First-principles data

## InGaZnO4 in a low-density amorphous state at 5.53 g/cm³, Ga atom (bonded to 4 O; 3.60 Å from the defect) at an O vacancy holding one H (charge +1; as H on metal; the missing O was bonded to 1 In, 1 Ga and 2 Zn; nearest metals Ga at 1.9 Å, Zn at 2.0 Å, In at 2.3 Å, Zn at 2.6 Å and Ga at 3.5 Å)
LAK on r²SCAN geometries results
remark: such values missed their lab check; a learned potential made the glass
⁷¹Ga quadrupolar coupling constant C_Q: 14.7 MHz

## amorphous ternary oxide containing indium and gallium in a mole ratio of 1 to 1, Ga atom (bonded to 5 O at 1.83 to 1.98 Å), pristine, quenched model 2
r²SCAN with semicore states results
remark: such values missed their lab check; a learned potential made the glass
⁷¹Ga quadrupolar coupling constant C_Q: 22.8 MHz

## amorphous Ga2O3 (a-Ga2O3), Ga atom (bonded to 4 O; 3.67 Å from the defect) at interstitial H (charge -1; as a hydroxyl; nearest metals Ga at 2.4 Å, Ga at 2.4 Å, Ga at 2.8 Å, Ga at 3.0 Å and Ga at 3.3 Å)
LAK on r²SCAN geometries results
remark: such values missed their lab check; a learned potential made the glass; metals trap two of the electrons, and in HSE06 such forms are almost never as stable as charge +1; includes a lasting rearrangement of the glass
⁷¹Ga quadrupolar coupling constant C_Q: -24.0 MHz

## amorphous In-Ga oxide (In:Ga = 1:5), Ga atom (bonded to 4 O; to 5 O without the defect; 2.20 Å from the defect) at an O vacancy (charge +2; the missing O was bonded to 1 In and 3 Ga; nearest metals In at 2.0 Å, Ga at 2.2 Å, Ga at 2.4 Å, Ga at 2.8 Å and Ga at 3.3 Å)
HSE06 on r²SCAN geometries results
remark: such values missed their lab check; a learned potential made the glass; includes a lasting rearrangement of the glass
⁷¹Ga quadrupolar coupling constant C_Q: 18.6 MHz

## amorphous ternary oxide containing gallium and zinc in a mole ratio of 5 to 1, Ga atom (bonded to 4 O and 1 H; to 5 O without the defect; 1.94 Å from the defect) at an O vacancy holding one H (charge +1; as H on metal; the missing O was bonded to 2 Ga and 1 Zn; nearest metals Ga at 1.9 Å, Ga at 2.0 Å, Ga at 3.2 Å, Ga at 3.3 Å and Zn at 3.5 Å)
LAK on r²SCAN geometries results
remark: such values missed their lab check; a learned potential made the glass
⁷¹Ga quadrupolar coupling constant C_Q: -22.7 MHz

## amorphous indium gallium zinc oxide with an atomic ratio of In:Ga:Zn = 1:2:1, Ga atom (bonded to 4 O; 3.84 Å from the defect) at an O vacancy holding one H (charge -1; as H on metal; the missing O was bonded to 1 In and 2 Ga; nearest metals In at 1.6 Å, Ga at 1.7 Å, Ga at 2.0 Å, Zn at 3.4 Å and In at 3.8 Å)
HSE06 on r²SCAN geometries results
remark: such values missed their lab check; a learned potential made the glass; metals trap two of the electrons, and in HSE06 such forms are almost never as stable as charge +1
⁷¹Ga quadrupolar coupling constant C_Q: 19.6 MHz

## amorphous indium gallium zinc oxide with an atomic ratio of In:Ga:Zn = 2:3:1, Ga atom (bonded to 4 O at 1.77 to 1.88 Å), pristine, quenched model 1
LAK on r²SCAN geometries results
remark: such values missed their lab check; a learned potential made the glass
⁷¹Ga quadrupolar coupling constant C_Q: -13.8 MHz

## amorphous indium gallium zinc oxide with an atomic ratio of In:Ga:Zn = 2:1:1, Ga atom (bonded to 5 O; to 4 O without the defect; 2.57 Å from the defect) at interstitial H (charge -1; as a hydroxyl; nearest metals In at 2.5 Å, Zn at 2.6 Å, Ga at 2.6 Å, In at 2.6 Å and In at 3.0 Å)
HSE06 on r²SCAN geometries results
remark: such values missed their lab check; a learned potential made the glass; it may ionize in a larger cell; metals trap two of the electrons, and in HSE06 such forms are almost never as stable as charge +1; includes a lasting rearrangement of the glass
⁷¹Ga quadrupolar coupling constant C_Q: 16.7 MHz

## amorphous In-Ga-Zn oxide (In:Ga:Zn = 1:3:2), Ga atom (bonded to 4 O; 3.04 Å from the defect) at an O vacancy holding one H (charge +1; as H on metal; the missing O was bonded to 1 Ga and 3 Zn; nearest metals Ga at 1.7 Å, Zn at 2.1 Å, Zn at 2.1 Å, Zn at 2.3 Å and Ga at 3.0 Å)
LAK on r²SCAN geometries results
remark: such values missed their lab check; a learned potential made the glass
⁷¹Ga quadrupolar coupling constant C_Q: 15.6 MHz

## amorphous indium gallium zinc oxide with an atomic ratio of In:Ga:Zn = 1:1:4, Ga atom (bonded to 4 O; 3.06 Å from the defect) at interstitial H (charge +1; as a hydroxyl; nearest metals Ga at 2.5 Å, Zn at 2.5 Å, Zn at 2.5 Å, Zn at 2.6 Å and Zn at 2.9 Å)
LAK on r²SCAN geometries results
remark: such values missed their lab check; a learned potential made the glass
⁷¹Ga quadrupolar coupling constant C_Q: -14.1 MHz

## amorphous ternary oxide containing indium and gallium in a mole ratio of 1 to 2, Ga atom (bonded to 4 O; 3.50 Å from the defect) at interstitial H (charge -1; as H on metal; nearest metals Ga at 1.8 Å, In at 1.9 Å, In at 2.7 Å, Ga at 2.9 Å and Ga at 3.4 Å)
DFT-r2SCAN results
remark: such values missed their lab check; a learned potential made the glass; usually not the lowest form at this charge; the sign means little, as η is near 1
⁷¹Ga quadrupolar coupling constant C_Q: 20.4 MHz
EFG asymmetry parameter η: 0.96

## amorphous indium gallium zinc oxide with an atomic ratio of In:Ga:Zn = 4:2:3, Ga atom (bonded to 4 O; 3.03 Å from the defect) at an O vacancy holding one H (charge +1; as H on metal; the missing O was bonded to 1 In, 1 Ga and 2 Zn; nearest metals Zn at 1.9 Å, Zn at 2.0 Å, Ga at 2.9 Å, Ga at 3.0 Å and In at 3.7 Å)
DFT-r2SCAN results
remark: such values missed their lab check; a learned potential made the glass; includes a lasting rearrangement of the glass
⁷¹Ga quadrupolar coupling constant C_Q: 16.5 MHz
EFG asymmetry parameter η: 0.86

## amorphous indium gallium zinc oxide with an atomic ratio of In:Ga:Zn = 1:4:1, Ga atom (bonded to 5 O at 1.84 to 2.27 Å), pristine, quenched model 1
DFT-r2SCAN results
remark: such values missed their lab check; a learned potential made the glass
⁷¹Ga quadrupolar coupling constant C_Q: -15.2 MHz
EFG asymmetry parameter η: 0.53

## amorphous indium gallium zinc oxide with an atomic ratio of In:Ga:Zn = 2:2:1, Ga atom (bonded to 4 O; 3.27 Å from the defect) at interstitial H (charge -1; as H on metal; nearest metals In at 1.7 Å, Ga at 2.5 Å, Ga at 2.6 Å, Ga at 3.3 Å and Ga at 3.3 Å)
DFT-r2SCAN results
remark: such values missed their lab check; a learned potential made the glass; the structure isn't a minimum in HSE06; usually not the lowest form at this charge
⁷¹Ga quadrupolar coupling constant C_Q: 12.6 MHz
EFG asymmetry parameter η: 0.79

## amorphous In-Ga-Zn oxide (In:Ga:Zn = 1:1:2), Ga atom (bonded to 5 O; 2.49 Å from the defect) at an O vacancy holding one H (charge +1; as H on metal; the missing O was bonded to 1 In, 1 Ga and 2 Zn; nearest metals Zn at 1.6 Å, In at 2.0 Å, Ga at 2.5 Å, Zn at 3.1 Å and Zn at 3.3 Å)
LAK on r²SCAN geometries results
remark: such values missed their lab check; a learned potential made the glass; includes a lasting rearrangement of the glass
⁷¹Ga quadrupolar coupling constant C_Q: -27.2 MHz

## amorphous In-Ga-Zn oxide (In:Ga:Zn = 5:1:3), Ga atom (bonded to 5 O; 3.91 Å from the defect) at an O vacancy holding one H (charge +1; as H on metal; the missing O was bonded to 3 In and 1 Zn; nearest metals In at 1.9 Å, In at 2.5 Å, In at 2.5 Å, Zn at 2.6 Å and In at 3.3 Å)
DFT-r2SCAN results
remark: such values missed their lab check; a learned potential made the glass; includes a lasting rearrangement of the glass
⁷¹Ga quadrupolar coupling constant C_Q: -15.4 MHz
EFG asymmetry parameter η: 0.51